Calculated properties

low-density amorphous InGaZnO₄ (5.24 g/cm³), O atom (bonded to 3 In; 3.34 Å from the defect) at interstitial H (charge -1; as H on metal; nearest metals Ga at 1.6 Å, Zn at 1.7 Å, In at 3.3 Å, Ga at 3.4 Å and In at 3.4 Å) by r²SCAN (remark: not checked against measurements; a learned potential made the glass; usually not the lowest form at this charge; without the cell's charged background, about 0.2 eV higher per unit of positive charge; with the core hole its sign may differ) → initial-state O 1s core-level binding energy shift relative to the O average in the defect-free film -0.31 eV, initial-state O 1s core-level shift (CLS) from the same atom's binding energy in the pristine structure 0.02 eV
amorphous form of Ga₂O₃, O atom (bonded to 3 Ga; 3.87 Å from the defect) at an O vacancy holding one H (charge -1; as H on metal; the missing O was bonded to 3 Ga; nearest metals Ga at 1.5 Å, Ga at 1.7 Å, Ga at 2.2 Å, Ga at 2.9 Å and Ga at 3.4 Å) by r²SCAN (remark: not checked against measurements; a learned potential made the glass; metals trap two of the electrons, and in HSE06 such forms are almost never as stable as charge +1; includes a lasting rearrangement of the glass; without the cell's charged background, about 0.2 eV higher per unit of positive charge; with the core hole its sign may differ) → initial-state O 1s core-level binding energy shift relative to the O average in the defect-free film -0.37 eV, initial-state O 1s core-level shift (CLS) from the same atom's binding energy in the pristine structure -0.14 eV
amorphous In-Ga-Zn oxide (In:Ga:Zn = 4:1:1), O atom (bonded to 1 In, 1 Ga and 1 Zn; 3.96 Å from the defect) at interstitial H (charge +1; as a hydroxyl; nearest metals In at 2.3 Å, In at 2.6 Å, Zn at 2.6 Å, In at 2.6 Å and In at 2.8 Å) by r²SCAN (remark: not checked against measurements; a learned potential made the glass; without the cell's charged background, about 0.2 eV higher per unit of positive charge; with the core hole its sign may differ) → initial-state O 1s core-level binding energy shift relative to the O average in the defect-free film -0.12 eV, initial-state O 1s core-level shift (CLS) from the same atom's binding energy in the pristine structure 0.15 eV
amorphous Ga-Zn oxide (Ga:Zn = 2:1), O atom (bonded to 2 Ga and 1 Zn; 2.53 Å from the defect) at interstitial H (charge +1; as a hydroxyl; nearest metals Ga at 2.4 Å, Zn at 2.5 Å, Zn at 2.5 Å, Ga at 2.7 Å and Ga at 2.8 Å) by r²SCAN (remark: not checked against measurements; a learned potential made the glass; without the cell's charged background, about 0.2 eV higher per unit of positive charge; with the core hole its sign may differ) → initial-state O 1s core-level binding energy shift relative to the O average in the defect-free film 0.19 eV, initial-state O 1s core-level shift (CLS) from the same atom's binding energy in the pristine structure 0.19 eV
amorphous In-Ga-Zn oxide (In:Ga:Zn = 1:3:6), O atom (bonded to 1 In, 1 Ga and 2 Zn; 3.20 Å from the defect) at an O vacancy holding one H (charge -1; as H on metal; the missing O was bonded to 1 In, 1 Ga and 1 Zn; nearest metals Ga at 2.1 Å, Zn at 2.3 Å, Zn at 3.1 Å, In at 3.4 Å and Zn at 3.5 Å) by r²SCAN (remark: not checked against measurements; a learned potential made the glass; it may ionize in a larger cell; metals trap two of the electrons, and in HSE06 such forms are almost never as stable as charge +1; without the cell's charged background, about 0.2 eV higher per unit of positive charge; with the core hole its sign may differ) → initial-state O 1s core-level binding energy shift relative to the O average in the defect-free film 0.18 eV, initial-state O 1s core-level shift (CLS) from the same atom's binding energy in the pristine structure 0.17 eV
amorphous Ga-Zn mixed oxide with a molar Ga-to-Zn ratio of 1:1, O atom (bonded to 2 Ga and 1 Zn; to 2 Ga and 2 Zn without the defect; 2.59 Å from the defect) at an O vacancy holding two H (charge 0; as two H on metals; the missing O was bonded to 2 Ga and 1 Zn; nearest metals Ga at 1.8 Å, Zn at 1.9 Å, Ga at 2.2 Å, Zn at 3.2 Å and Ga at 3.2 Å) by r²SCAN (remark: not checked against measurements; a learned potential made the glass; with the core hole its sign may differ) → initial-state O 1s core-level binding energy shift relative to the O average in the defect-free film 0.04 eV, initial-state O 1s core-level shift (CLS) from the same atom's binding energy in the pristine structure -0.77 eV
amorphous In-Ga mixed oxide with a molar In-to-Ga ratio of 1:5, O atom (bonded to 3 Ga; 3.50 Å from the defect) at interstitial H (charge +1; as a hydroxyl; nearest metals Ga at 2.3 Å, Ga at 2.6 Å, Ga at 2.6 Å, Ga at 2.7 Å and Ga at 2.9 Å) by r²SCAN (remark: not checked against measurements; a learned potential made the glass; without the cell's charged background, about 0.2 eV higher per unit of positive charge; with the core hole its sign may differ) → initial-state O 1s core-level binding energy shift relative to the O average in the defect-free film 1.19 eV, initial-state O 1s core-level shift (CLS) from the same atom's binding energy in the pristine structure 0.07 eV
amorphous In-Ga oxide (In:Ga = 1:1), O atom (bonded to 1 In and 2 Ga; 3.09 Å from the defect) at an O vacancy holding one H (charge +1; as H on metal; the missing O was bonded to 1 In and 2 Ga; nearest metals Ga at 1.8 Å, In at 2.0 Å, Ga at 2.7 Å, Ga at 3.0 Å and In at 3.2 Å) by r²SCAN (remark: not checked against measurements; a learned potential made the glass; without the cell's charged background, about 0.2 eV higher per unit of positive charge; with the core hole its sign may differ) → initial-state O 1s core-level binding energy shift relative to the O average in the defect-free film -0.62 eV, initial-state O 1s core-level shift (CLS) from the same atom's binding energy in the pristine structure -0.12 eV
amorphous indium gallium zinc oxide with an atomic ratio of In:Ga:Zn = 4:2:3, O atom (bonded to 3 In and 1 Zn; 2.97 Å from the defect) at an O vacancy holding one H (charge +1; as H on metal; the missing O was bonded to 2 In and 1 Ga; nearest metals Ga at 1.7 Å, In at 2.2 Å, In at 2.3 Å, Zn at 2.7 Å and Zn at 3.5 Å) by r²SCAN (remark: not checked against measurements; a learned potential made the glass; without the cell's charged background, about 0.2 eV higher per unit of positive charge; with the core hole its sign may differ) → initial-state O 1s core-level binding energy shift relative to the O average in the defect-free film -0.18 eV, initial-state O 1s core-level shift (CLS) from the same atom's binding energy in the pristine structure 0.12 eV
amorphous In-Zn mixed oxide with a molar In-to-Zn ratio of 1:1, O atom (bonded to 3 In; to 3 In and 1 Zn without the defect; 2.60 Å from the defect) at an O vacancy (charge +2; the missing O was bonded to 4 In; nearest metals In at 2.1 Å, In at 2.3 Å, In at 2.6 Å, In at 2.7 Å and Zn at 3.0 Å) by r²SCAN (remark: not checked against measurements; a learned potential made the glass; includes a lasting rearrangement of the glass; without the cell's charged background, about 0.2 eV higher per unit of positive charge; with the core hole its sign may differ) → initial-state O 1s core-level binding energy shift relative to the O average in the defect-free film 0.23 eV, initial-state O 1s core-level shift (CLS) from the same atom's binding energy in the pristine structure -0.01 eV
amorphous In-Zn mixed oxide with a molar In-to-Zn ratio of 2:1, O atom (bonded to 2 In and 1 Zn; 3.19 Å from the defect) at an O vacancy holding one H (charge +1; as H on metal; the missing O was bonded to 3 In; nearest metals In at 2.0 Å, In at 2.1 Å, In at 2.8 Å, In at 3.3 Å and In at 3.7 Å) by r²SCAN (remark: not checked against measurements; a learned potential made the glass; without the cell's charged background, about 0.2 eV higher per unit of positive charge; with the core hole its sign may differ) → initial-state O 1s core-level binding energy shift relative to the O average in the defect-free film 0.20 eV, initial-state O 1s core-level shift (CLS) from the same atom's binding energy in the pristine structure 0.04 eV
amorphous In-Ga mixed oxide with a molar In-to-Ga ratio of 2:1, O atom (bonded to 1 In and 2 Ga; 3.53 Å from the defect) at interstitial H (charge -1; as a hydroxyl; nearest metals Ga at 2.4 Å, In at 2.5 Å, Ga at 2.6 Å, In at 2.6 Å and In at 2.7 Å) by r²SCAN (remark: not checked against measurements; a learned potential made the glass; metals trap two of the electrons, and in HSE06 such forms are almost never as stable as charge +1; without the cell's charged background, about 0.2 eV higher per unit of positive charge; with the core hole its sign may differ) → initial-state O 1s core-level binding energy shift relative to the O average in the defect-free film 0.21 eV, initial-state O 1s core-level shift (CLS) from the same atom's binding energy in the pristine structure -0.16 eV
amorphous In-Zn mixed oxide with a molar In-to-Zn ratio of 5:1, O atom (neighbours In at 2.03 Å (which has 5 O), In at 2.03 Å (3 O), In at 2.12 Å (5 O); 2.92 Å from the defect) at an O vacancy holding one H (charge +1; as H on metal; the missing O was bonded to 1 In and 2 Zn; nearest metals In at 1.8 Å, Zn at 2.1 Å, Zn at 2.7 Å, In at 3.6 Å and In at 3.6 Å) by r²SCAN (remark: not checked against measurements; a learned potential made the glass; without the cell's charged background, about 0.2 eV higher per unit of positive charge; with the core hole its sign may differ) → initial-state O 1s core-level binding energy shift relative to the O average in the defect-free film 0.34 eV, initial-state O 1s core-level shift (CLS) from the same atom's binding energy in the pristine structure 0.57 eV
amorphous form of In₂O₃, interstitial H (charge -1; with two electrons trapped on metals) by r²SCAN (remark: not checked against measurements; a learned potential made the glass; without the cell's charged background, about 0.2 eV higher per unit of positive charge; with the core hole its sign may differ; most sites may ionize in a larger cell; some sites aren't minima in HSE06; most sites include a lasting rearrangement of the glass; most sites are probably less stable than at charge +1) → initial-state O 1s BE shift (avg. over non-OH O within 4 Å of the defect vs. same atoms without it, avg. of 16 sites) -0.02 eV, initial-state O 1s binding energy shift (averaged over non-hydroxyl O within 4 Å of the defect, relative to the same atoms in the defect-free structure, minimum of 16 sites) -0.16 eV, initial-state O 1s binding energy shift (averaged over non-hydroxyl O within 4 Å of the defect, relative to the same atoms in the defect-free structure, maximum of 16 sites) 0.24 eV
amorphous Ga-Zn mixed oxide with a molar Ga-to-Zn ratio of 1:2, O atom (bonded to 4 Zn; 3.56 Å from the defect) at an O vacancy holding one H (charge -1; as H on metal; the missing O was bonded to 2 Ga and 1 Zn; nearest metals Zn at 1.6 Å, Ga at 1.8 Å, Zn at 3.0 Å, Ga at 3.2 Å and Zn at 3.3 Å) by r²SCAN (remark: not checked against measurements; a learned potential made the glass; metals trap two of the electrons, and in HSE06 such forms are almost never as stable as charge +1; without the cell's charged background, about 0.2 eV higher per unit of positive charge; with the core hole its sign may differ) → initial-state O 1s core-level binding energy shift relative to the O average in the defect-free film -0.40 eV, initial-state O 1s core-level shift (CLS) from the same atom's binding energy in the pristine structure -0.20 eV
amorphous In-Ga mixed oxide with a molar In-to-Ga ratio of 3:1, O atom (bonded to 2 In and 1 Ga; 2.53 Å from the defect) at interstitial H (charge -1; as a hydroxyl; nearest metals In at 2.6 Å, In at 2.6 Å, In at 3.2 Å, Ga at 3.2 Å and In at 3.3 Å) by r²SCAN (remark: not checked against measurements; a learned potential made the glass; it may ionize in a larger cell; metals trap two of the electrons, and in HSE06 such forms are almost never as stable as charge +1; without the cell's charged background, about 0.2 eV higher per unit of positive charge; with the core hole its sign may differ) → initial-state O 1s core-level binding energy shift relative to the O average in the defect-free film -0.44 eV, initial-state O 1s core-level shift (CLS) from the same atom's binding energy in the pristine structure 0.13 eV